Calculated properties

[r2SCAN+rVV10] amorphous HfO2 with 6.7 OH per nm², tetrakis(dimethylamido)hafnium adsorbed on a full inhibitor layer of iodoethane (bound by EtI → C2H5* + I*; 1.7 per nm²), less one molecule per cell,, 1.19 nm² cell (remark: not checked against measurements; includes a rearrangement of the surface; one patch of a glass that a learned potential made): molecular E_ads, negative for exothermic adsorption = -1.57 eV
[rev-vdW-DF2//r2SCAN+rVV10] clean W(110), isopropoxodimethylaluminium adsorbed on a full inhibitor layer of acetic acid (bound by AcOH → C2H3O2* + ½ H2; 7.4 per nm²), in-plane cell area 1.48 nm² (remark: not checked against measurements): molecular E_ads, negative for exothermic adsorption = -1.26 eV
[r2SCAN+rVV10] clean TiN(100), tetrakis(dimethylamido)hafnium adsorbed on a full inhibitor layer of acetylacetone (enol) (bound by Hacac → C5H7O2* + ½ H2; 3.4 per nm²), in-plane cell area 1.78 nm² (remark: not checked against measurements; its electronic state is in doubt): molecular E_ads, negative for exothermic adsorption = -0.71 eV
[HSE06-D3(BJ)//r2SCAN+rVV10] a-Ta2O5 with a surface OH coverage of 4.7 per nm², tricarbonyl(trimethylenemethane)ruthenium adsorbed on a full inhibitor layer of aniline (bound by aniline + OH* → C6H6N* + H2O; 3.9 per nm²), less one molecule per cell,, in-plane cell area 1.27 nm² (remark: not checked against measurements; one patch of a glass that a learned potential made; the slab has a lower form): molecular E_ads, negative for exothermic adsorption = -0.65 eV
[ωB97M-V//r2SCAN+rVV10] amorphous Si3N4 with surface densities of 4.3 NH2 and 4.3 NH per nm², dicarbonyl(cyclopentadienyl)(ethyl)ruthenium adsorbed on a full inhibitor layer of acetic acid (bound by AcOH + NH2* → C2H3O2* + NH3; 4.3 per nm²), less one molecule per cell,, in-plane cell area 1.16 nm² (remark: not checked against measurements; one patch of a glass that a learned potential made; the slab has a lower form): molecular E_ads, negative for exothermic adsorption = -0.94 eV
[HSE06-D3(BJ)//r2SCAN+rVV10] a-SiO2 with a surface OH coverage of 4.1 per nm², tricarbonyl(trimethylenemethane)ruthenium adsorbed on a full inhibitor layer of butylphosphonic acid (bound by BuPO3H2 + OH* → PC4H10O3* + H2O; 3.4 per nm²), in-plane cell area 1.45 nm² (remark: not checked against measurements; one patch of a glass that a learned potential made; the slab has a lower form): molecular E_ads, negative for exothermic adsorption = -0.75 eV
[optB88-vdW//r2SCAN+rVV10] clean Ru(0001), tetrakis(tert-butoxo)hafnium adsorbed on a full inhibitor layer of bis(dimethylamino)dimethylsilane (bound by SiMe2(NMe2)2 → SiC6H17N2* + ½ H2; 1.9 per nm²), in-plane cell area 1.57 nm² (remark: not checked against measurements): molecular E_ads, negative for exothermic adsorption = -1.20 eV
[HSE06-D3(BJ)//r2SCAN+rVV10] Si(100) (2×1) reconstructed surface with every dimer atom capped by one H, SiH3Cl adsorbed, in-plane cell area 1.18 nm² (remark: not checked against measurements): molecular E_ads, negative for exothermic adsorption = -0.39 eV
[r2SCAN+rVV10] a-Al2O3 with a surface OH coverage of 7.2 per nm², MoOCl4 adsorbed on a full inhibitor layer of acetylacetone (enol) (bound by Hacac + OH* → C5H7O2* + H2O; 3.6 per nm²), less one molecule per cell,, in-plane cell area 1.11 nm² (remark: not checked against measurements; a better pose may have been missed; one patch of a glass that a learned potential made; the slab has a lower form): molecular E_ads, negative for exothermic adsorption = -0.76 eV
[rev-vdW-DF2//r2SCAN+rVV10] bare Cu(111), RuO4 adsorbed on a full inhibitor layer of aniline (bound by aniline → C6H6N* + ½ H2; 5.4 per nm²), 1.48 nm² cell (remark: not checked against measurements): molecular E_ads, negative for exothermic adsorption = -0.55 eV
[ωB97M-V//r2SCAN+rVV10] AlN(0001) with a mixed 3:1 NH2:NH3 termination, one group on every top Al atom, (dimethylamino)trimethylsilane adsorbed, in-plane cell area 1.00 nm² (remark: not checked against measurements; the polar slab has an unscreened field): molecular E_ads, negative for exothermic adsorption = -0.68 eV
[r2SCAN+rVV10] hydroxylated m-ZrO2(-111) slab carrying 4.5 bridging OH per nm², MoOF4 adsorbed, in-plane cell area 1.33 nm² (remark: not checked against measurements; includes a rearrangement of the surface): molecular E_ads, negative for exothermic adsorption = -3.10 eV
[r2SCAN+rVV10] clean NiSi(010) facet (space group No. 62 in the Pnma setting, shortest lattice vector b), tricarbonyl(trimethylenemethane)ruthenium adsorbed on a full inhibitor layer of aniline (bound by aniline → C6H6N* + H*; 2.7 per nm²), in-plane cell area 1.13 nm² (remark: not checked against measurements; the slab has a lower form): molecular E_ads, negative for exothermic adsorption = -0.80 eV
[r2SCAN+rVV10] amorphous Si2N2O surface model with NH2, OH and NH groups at respective areal densities of 1.7, 3.4 and 3.4 nm⁻², SnCl4 adsorbed, in-plane cell area 1.18 nm² (remark: not checked against measurements; one patch of a glass that a learned potential made; the slab has a lower form): molecular E_ads, negative for exothermic adsorption = -1.39 eV
[RPBE//r2SCAN+rVV10] amorphous-like RuO2 layer on Ru(0001) with 3.8 surface OH per nm² (modelling Ru's native oxide), pyridine adsorbed, in-plane cell area 1.57 nm² (remark: not checked against measurements; includes a rearrangement of the surface; its electronic state is in doubt; one patch of a glass that a learned potential made): molecular E_ads, negative for exothermic adsorption = -0.31 eV
[rev-vdW-DF2//r2SCAN+rVV10] p(2×2) asymmetric-dimer structure of clean Si0.5Ge0.5(100), SiH2Cl2 adsorbed, in-plane cell area 1.22 nm² (remark: not checked against measurements; a lower, reacted state exists; one random arrangement of the alloy): molecular E_ads, negative for exothermic adsorption = -0.42 eV